Simulation summary

Compound	Symmetry	Case	Functional	Remark	Result
Hg2Zn4Se5Te	P3m1	Tl_Hg (next to 4 Se), dopant: Tl, 16.7%	PBEsol	doubtful: the moment doesn't fit the electron count, so bands are partly filled on this k-mesh	net μ_spin per cell 0.787 μ_B; maximum local spin moment 0.134 μ_B
NbWMoSi6	Fmm2	O_i^0, 27-atom supercell, referenced to the pure elements	PBE	doubtful: it includes the strain energy of another functional's geometry	defect formation energy 0.8 eV
VNbO4(1 1 0) surface	I41md	9.4 Å thick film	PBEsol	-	magnetization M 0.3 μ_B/atom
LiFeN	P63mc	-	PET-OMat-S (machine-learned potential)	-	frequency of the lowest Γ-point optical mode (negative values denote imaginary frequencies) 58.41 cm⁻¹
LaCuOSe(1 0 0) surface	P4/nmm	8.1 Å thick film	HSE06	-	E_vac − E_CBM 1.9 eV
Sn6Ge3Si5	P1	Al_Sn (site 5 of 6), 1-in-12 replacement	r2SCAN	-	cell parameter a 4.126 Å; b 9.531 Å; lattice parameter c 10.26 Å; mean distance between the dopant and its 4 nearest neighbours 2.626 Å; volume change per atom -1.482 %
rhombohedral Sb	-	Sb_i^0, 32-atom supercell, referenced to the pure elements	TPSS	doubtful: it includes the strain energy of another functional's geometry	defect formation energy 3.2 eV
In4GaAlP6	Pm	As_P (next to 2 Ga and 2 In), 1-in-12 replacement	HSE06@PBE	-	computed max. energy gap near E_F 1.454 eV; computed highest occupied to lowest unoccupied eigenvalue gap 1.454 eV